compound  method  remark  result
Si₀.₃₇₅Ge₀.₆₂₅–Si heterointerface on Si₀.₇₅Ge₀.₂₅(001)  HSE06 + SOC  -  conduction band offset ΔE_c (positive if lower in Si₀.₃₇₅Ge₀.₆₂₅) -0.384 eV; valence band offset ΔE_v (positive if lower in Si) 0.531 eV; calculated bandgap of Si₀.₃₇₅Ge₀.₆₂₅ 0.814 eV; calculated bandgap of Si 0.961 eV
In0.0625Ga0.9375As/Al0.3125Ga0.6875As on GaAs(001)  HSE06 + SOC  -  conduction band offset ΔE_c (positive if lower in In₀.₀₆₂₅Ga₀.₉₃₇₅As) 0.318 eV; valence band offset ΔE_v (positive if lower in Al₀.₃₁₂₅Ga₀.₆₈₇₅As) 0.209 eV; calculated bandgap of In₀.₀₆₂₅Ga₀.₉₃₇₅As 1.19 eV; calculated bandgap of Al₀.₃₁₂₅Ga₀.₆₈₇₅As 1.72 eV
Ba₀.₅Pb₀.₅Ti₀.₇₅Ge₀.₂₅O₃–CaSnO₃ heterointerface on BiAl₀.₂₅Sc₀.₇₅O₃(001)  a dielectric-dependent hybrid + SOC  this method failed a lab check: barrier for electrons  conduction band offset ΔE_c (positive if lower in Ba₀.₅Pb₀.₅Ti₀.₇₅Ge₀.₂₅O₃) 0.668 eV
In₀.₂₅Ga₀.₇₅As–In₀.₁₈₇₅Al₀.₃₇₅Ga₀.₄₃₇₅As₀.₇₅Sb₀.₂₅ heterointerface on GaAs(001)  HSE06 + SOC  -  conduction band offset ΔE_c (positive if lower in In₀.₂₅Ga₀.₇₅As) 0.470 eV; valence band offset ΔE_v (positive if lower in In₀.₁₈₇₅Al₀.₃₇₅Ga₀.₄₃₇₅As₀.₇₅Sb₀.₂₅) -0.186 eV; calculated bandgap of In₀.₂₅Ga₀.₇₅As 0.950 eV; calculated bandgap of In₀.₁₈₇₅Al₀.₃₇₅Ga₀.₄₃₇₅As₀.₇₅Sb₀.₂₅ 1.23 eV
GaSb–In₀.₇₅Al₀.₂₅As heterointerface on GaSb(001)  HSE06 + SOC  -  conduction band offset ΔE_c (positive if lower in GaSb) -0.573 eV; valence band offset ΔE_v (positive if lower in In₀.₇₅Al₀.₂₅As) 0.615 eV; calculated bandgap of GaSb 0.589 eV; calculated bandgap of In₀.₇₅Al₀.₂₅As 0.631 eV
GaSb–In₀.₉₃₇₅Al₀.₀₆₂₅As₀.₆₈₇₅Sb₀.₃₁₂₅ heterointerface on GaSb(001)  HSE06 + SOC  -  conduction band offset ΔE_c (positive if lower in GaSb) -0.738 eV; valence band offset ΔE_v (positive if lower in In₀.₉₃₇₅Al₀.₀₆₂₅As₀.₆₈₇₅Sb₀.₃₁₂₅) 0.268 eV; calculated bandgap of GaSb 0.589 eV
Zn0.5Cd0.5Se/Cd0.375Mg0.625S0.625Se0.125Te0.25 on InP(001)  HSE06 + SOC  -  conduction band offset ΔE_c (positive if lower in Zn₀.₅Cd₀.₅Se) 0.449 eV; valence band offset ΔE_v (positive if lower in Cd₀.₃₇₅Mg₀.₆₂₅S₀.₆₂₅Se₀.₁₂₅Te₀.₂₅) 0.0624 eV; calculated bandgap of Zn₀.₅Cd₀.₅Se 1.75 eV; calculated bandgap of Cd₀.₃₇₅Mg₀.₆₂₅S₀.₆₂₅Se₀.₁₂₅Te₀.₂₅ 2.26 eV
Si₀.₆₂₅Ge₀.₃₇₅–Si₀.₃₁₂₅Ge₀.₆₈₇₅ heterointerface on Ge(001)  HSE06 + SOC  -  conduction band offset ΔE_c (positive if lower in Si₀.₆₂₅Ge₀.₃₇₅) 0.307 eV; valence band offset ΔE_v (positive if lower in Si₀.₃₁₂₅Ge₀.₆₈₇₅) -0.156 eV; calculated bandgap of Si₀.₆₂₅Ge₀.₃₇₅ 0.602 eV; calculated bandgap of Si₀.₃₁₂₅Ge₀.₆₈₇₅ 0.753 eV